SiCl3F adspecies on the Si termination of TaSi2(10-12)
functional: RPBE//rev-vdW-DF2
remark: the same calculation in rev-vdW-DF2 missed its lab check
adsorbate binding energy (negative = attractive): 0.22 eV
energy of formation from HF(g), SiH4(g), HCl(g) and H2(g): -3.00 eV

WCl5 adsorbed on hydroxylated wurtzite ZnO(10-10), with 3.0 terminal OH, 3.0 bridging OH and 3.0 H2O per nm², coverage 0.75 per nm², intact
functional: HSE06-D3//r2SCAN+rVV10
remark: not checked against measurements; a bond of the surface opens
electronic adsorption energy ΔE_ads, exothermic negative: -3.21 eV